[HSE] As vacancy near the interface of pseudomorphic In0.5Ga0.5P on GaAs(001), GaAs side of interface 1, depth 7.7 Å, 4 Ga first neighbours (remark: one site in one model; a metastable level; this method missed its lab check): transition level above valence band of In0.5Ga0.5P (+1/0) = 1.11 eV, transition level below conduction band of In0.5Ga0.5P (+1/0) = 0.65 eV, transition level above valence band of GaAs (0/-1) = 0.62 eV, transition level below conduction band of GaAs (0/-1) = 0.63 eV, transition level above valence band of In0.5Ga0.5P (0/-1) = 0.97 eV, transition level below conduction band of In0.5Ga0.5P (0/-1) = 0.79 eV